DFT results

transition-state theory on RPBE-D3(0) on r2SCAN+rVV10 geometries predicts that one H atom on free-standing monolayer h-BN with a single B vacancy whose 3 rim atoms are replaced by O (remark: not checked against measurements; the atom probably desorbs more easily than it passes; rough, by a factor of ten or more; no tunnelling) has a log₁₀(k/s⁻¹) for through-sheet barrier crossing from the landing site at 25 °C of -9.1 and a log₁₀(k/s⁻¹) for through-sheet barrier crossing from the landing site at 400 °C of 2.1. transition-state theory on RPBE-D3(0) on r2SCAN+rVV10 geometries gives one Br atom on free-standing graphene with a divacancy whose 4 rim atoms each carry one H (remark: not checked against measurements; the atom probably desorbs more easily than it passes; rough, by a factor of ten or more; no tunnelling) a log₁₀(k/s⁻¹) for through-sheet barrier crossing from the landing site at 25 °C of -60.9 and a log₁₀(k/s⁻¹) for through-sheet barrier crossing from the landing site at 400 °C of -20.6. transition-state theory on HSE06-D3(BJ) on r2SCAN+rVV10 geometries gives one N atom on free-standing monolayer 1H-MoS2 with a double S vacancy spanning both faces at minimum separation (remark: not checked against measurements; bonds of the sheet break open; only between two bound sites, not for getting free; leaving the opening costs more; rough, by a factor of ten or more; no tunnelling) a log₁₀(k/s⁻¹) for through-sheet barrier crossing from the landing site at 25 °C of 8.1 and a log₁₀(k/s⁻¹) for through-sheet barrier crossing from the landing site at 400 °C of 10.9. transition-state theory on rev-vdW-DF2 on r2SCAN+rVV10 geometries predicts that one Ne atom on free-standing monolayer 1H-MoS2 with a double S vacancy spanning both faces at minimum separation (remark: not checked against measurements; bonds of the sheet break open; assumes that the spin changes freely; rough, by a factor of ten or more; no tunnelling) has a log10 of the permeation rate per pore in s⁻¹ from the gas at 1 bar and 25 °C of -107.1 and a log10 of the permeation rate per pore in s⁻¹ from the gas at 1 bar and 400 °C of -44.0. transition-state theory on HSE06-D3(BJ) on r2SCAN+rVV10 geometries gives one Ne atom on free-standing monolayer 1H-WS2 with a vacancy of one W and three of its S neighbours (cut from the upper face) (remark: not checked against measurements; the defect has reconstructed, with an atom moved to another site; rough, by a factor of ten or more; no tunnelling) a log10 of the permeation rate per pore in s⁻¹ from the gas at 1 bar and 25 °C of -40.4 and a log10 of the permeation rate per pore in s⁻¹ from the gas at 1 bar and 400 °C of -14.4. transition-state theory on rev-vdW-DF2 on r2SCAN+rVV10 geometries predicts that atomic argon (one atom) on freestanding 1L 1H-MoSe2 with one vacancy in the top Se sublayer (remark: not checked against measurements; bonds of the sheet break open; new bonds form within the sheet; rough, by a factor of ten or more; no tunnelling) has a log10 of the permeation rate per pore in s⁻¹ from the gas at 1 bar and 25 °C of -127.6 and a log10 of the permeation rate per pore in s⁻¹ from the gas at 1 bar and 400 °C of -53.2. transition-state theory on HSE06-D3(BJ) on r2SCAN+rVV10 geometries predicts that atomic chlorine (one atom) on freestanding 1L 1H-MoS2 with one vacancy in the top S sublayer (remark: not checked against measurements; bonds of the sheet break open; new bonds form within the sheet; the guest pulls one of the sheet's atoms from its place; the atom probably desorbs more easily than it passes; rough, by a factor of ten or more; no tunnelling) has a log10 of the rate of crossing the barrier through the sheet in s⁻¹, from where it lands from above, 25 °C of -96.3 and a log10 of the rate of crossing the barrier through the sheet in s⁻¹, from where it lands from above, 400 °C of -35.7. transition-state theory on r2SCAN+rVV10 predicts that one Se atom on isolated single-layer h-BN with a tetravacancy (N + 3 nearest neighbours) whose 6 rim atoms are O-substituted (remark: not checked against measurements; the atom probably desorbs more easily than it passes; rough, by a factor of ten or more; no tunnelling) has a log₁₀(k/s⁻¹) for through-sheet barrier crossing from the landing site at 25 °C of -11.2, a log10 ν₀ for crossing through the sheet from the landing site, 25 °C (ν₀ in s⁻¹) of 11.1, a log₁₀(k/s⁻¹) for through-sheet barrier crossing from the landing site at 400 °C of 1.3 and a log10 ν₀ for crossing through the sheet from the landing site, 400 °C (ν₀ in s⁻¹) of 11.2. transition-state theory on rev-vdW-DF2 on r2SCAN+rVV10 geometries gives an individual He atom on a defect-free, free-standing trigonal prismatic (1H) MoTe2 monolayer (remark: not checked against measurements; rough, by a factor of ten or more; no tunnelling) a log10 of the permeation rate per pore in s⁻¹ from the gas at 1 bar and 25 °C of -56.3 and a log10 of the permeation rate per pore in s⁻¹ from the gas at 1 bar and 400 °C of -21.2.